First-principles data

LiLuNiGe in F-43m, No. 216 by LAK -> E_f -0.51 eV/atom
K2BiSbO4 in C2, No. 5 by DFT (PBEsol) -> E_f -1.48 eV/atom
CrAg3 in Pm-3m, No. 221 by WC -> density of states within about 0.2 eV of the Fermi energy 0.343 states/eV per atom, ⟨vF⟩ 7.335 10⁵ m/s, spin polarization P close to the Fermi level -20.68 %, largest on-site spin moment 3.797 μB
Ca3Sc3Ge2TaO14 in P321, No. 150 by MACE-MPA-0 (machine-learned potential) -> E_f -3.03 eV/atom
BaCaCd2Bi4 in Imma, No. 74 by DFT (PBEsol) -> calculated E_gap 0.00 eV
Nb3Mo2Ru5 in P4/mmm, No. 123 by HSE06 hybrid DFT (remark: doubtful: it includes the strain energy of another functional's geometry) -> E_f -0.08 eV/atom
Au2NiIn in I4/mmm, No. 139 by r2SCAN meta-GGA -> ρ 14.33 g/cc, mean nearest-neighbour (NN) spacing 2.835 Å, Ni-site bond length averaged over the 12 nearest neighbours 2.855 Å
CuAg4 in Immm, No. 71 by DFT (PBEsol) -> calculated E_gap 0.00 eV
Pt4Ni3Sn in I4/mmm, No. 139, in the ferromagnetic phase by optPBE-vdW -> magnetic moment 0.22 μ_B/atom
BaPbTa2O6 in P4/mmm, No. 123 by MACE-MPA-0 (machine-learned potential) -> lowest zone-center optical phonon frequency (negative if imaginary) 51.67 cm-1
WVSTe3 in P3m1, No. 156, lattice parameters set to WMoSTe3 values by rev-vdW-DF2 -> density of states within about 0.4 eV of the Fermi energy 0.454 states/eV per atom, spin polarization P close to the Fermi level -12.26 %, largest on-site spin moment 0.761 μB
FeAlGe in P4/nmm, No. 129 by SevenNet-0 (machine-learned potential) -> G_Hill 27.63 GPa, polycrystalline Young's modulus (Hill) 76.85 GPa, C11 161.5 GPa, C12 80.91 GPa, C13 98.84 GPa, C33 180.4 GPa